crystal & symmetry & theory & result \\
\hline
PtSnS & P213 & r²SCAN+rVV10 & conduction-band effective mass 1.62 mₑ \\
Sc-Zr-Cd compound ScZr$_{3}$Cd$_{4}$ & I4/mmm, tetragonal & PBE & smallest principal plasma frequency 2.05 eV; max. eigenvalue of the ω$_{p}$ tensor 2.27 eV; rms group velocity of electrons at the Fermi energy 1.98 10⁵ m/s; bulk resistivity times mean free path, ρ$_{0λ}$ 22.8 10⁻¹⁶ Ω m²; best-axis ρλ product 22.0 10⁻¹⁶ Ω m²; worst-axis ρλ product 24.5 10⁻¹⁶ Ω m² \\
Na$_{2}$Zr(O$_{2}$)$_{3}$ & P$\bar{6}$2m, hexagonal & HSE06 & computed band-gap energy 3.8 eV \\
SnSi2N4 & Fd-3m & r2SCAN & net magnetic moment μ 0.0 μB per atom \\